Simulation summary

Calculations on the (11-20) surface of PdAuNiSn2 (space group P3m1) (8.7 Å film) with PBEsol yield a work function of 4.6 eV. With PBEsol, we obtain for the (11-20) surface of Co3Cu5 (space group R-3m) (4.9 Å film) a magnetic moment of 0.6 μB/atom. With PBEsol+DMFT, we obtain for the (100) surface of Co-Ni-Cu compound CoNiCu (space group P4/nmm) (film 4.9 angstroms in thickness) a largest lasting moment of a d shell in the paramagnet of 1.435 μB, a largest instantaneous moment of a d shell of 1.804 μB and a mass enhancement of the quasiparticles of 3.285. With r2SCAN+SOC, we obtain for the (10-10) surface of Ti3TaNb2Ru6 (space group P-3m1) (11.4 Å film) a density of states within about 0.2 eV of the Fermi level of 0.689 states/eV per atom. With PBEsol, we obtain for the Ru-Pd compound Ru₃Pd₄ (space group C2/m) a bulk modulus of 255 GPa. With PBEsol, we obtain for hafnium iridium gallium germanide (Hf₃Ir₃GaGe₂) (space group P-62m) an elastic constant C33 of 315.7 GPa, an elastic constant C44 of 94.10 GPa, a Poisson's ratio (Hill average) of 0.298, a longitudinal speed of sound in a polycrystal of 4.792 km/s, a transverse speed of sound in a polycrystal of 2.570 km/s and an elastic Debye temperature of 338.2 K. With LDA, we obtain for Ti₃Te₂Se₂ (space group Pm) a density of states within about 0.4 eV of the Fermi level of 0.688 states/eV per atom. With r2SCAN+SOC, we obtain for TaMo2 (space group P-3m1) a density of states within about 0.4 eV of the Fermi level of 0.524 states/eV per atom. With r2SCAN+D3(BJ), we obtain for LaScH₂I₄ (space group C2/m) a hole mass (harmonic mean over directions) of 1.422 m_e and an energy of mixing from LaHI2 and ScHI2 in the P63/mmc structure of 31.86 meV/atom. With PET-MAD-S 1.6 (machine-learned potential), we obtain for a neutral In vacancy in VNi6In (space group P4/mmm) (32-atom cell, from the pure elements) a formation energy of 2.4 eV. With r2SCAN+D3(BJ), we obtain for Br substituting for I in SbSI (space group C2/m) (1 in 12) a substitution energy of -0.3 eV. With r²SCAN, we obtain for the (001) surface of Ba-In-Bi compound BaIn₃Bi₂ (space group C2/m) (film 7.9 angstroms in thickness) a work function of 2.9 eV.